Sb2H8IBr (P4mm) / PET-OMAD-S+D3(BJ) (machine-learned potential) / bulk modulus K: 24 GPa
In6P2As3Sb (No. 10) / r2SCAN / bulk modulus K: 71 GPa
Hf2Se3 (hafnium selenide) (No. 11) / PET-MAD-S 1.6 (machine-learned potential) / bulk modulus K: 68 GPa
LiCuAlGaSe4 (No. 82) / PBEsol / bulk modulus K: 56 GPa
Sn2Ge3Te5 (No. 160) / LDA / bulk modulus K: 43 GPa
germanium-I / r2SCAN / bulk modulus K: 72 GPa [experiment: bulk modulus = 74.9 GPa (298 K)]
CuAgHPS4 (No. 1) / r2SCAN / bulk modulus K: 37 GPa
TaMnTe2 (tantalum manganese telluride) (No. 14) / r2SCAN+D3(BJ) / bulk modulus K: 50 GPa
Ga6AlBP4Sb4 (No. 8) / PET-OMAD-S (machine-learned potential) / bulk modulus K: 65 GPa
Cu2Al2STe3 (No. 5) / r2SCAN / bulk modulus K: 62 GPa
VAl12 intermetallic (No. 204) / PBEsol / bulk modulus K: 89 GPa
GaAlBAs3 (Cm) / PET-OMAD-S (machine-learned potential) / bulk modulus K: 82 GPa